Within HSE06-D3(BJ)//r2SCAN+rVV10, the reaction O-Hf(C5H5)(NMe2)2* + N2H4 → O-Hf(C5H5)(NMe2)(NHNH2)* + HNMe2 (co-reactant's ligand exchange; following O-H* + HfCp(NMe2)3 → O-Hf(C5H5)(NMe2)2* + HNMe2; the grafted Hf is bonded to one O of the surface) on hydroxylated α-cristobalite SiO2(101) with 4.9 single silanols per nm² (1.63 nm² cell) (remark: r2SCAN+rVV10 missed its lab check on barriers; a lower path may exist) is found to have a barrier height referenced to the adsorbed state of 1.42 eV, an ETS relative to separated reactants of 0.54 eV and a reverse activation energy from the adsorbed products of 1.07 eV.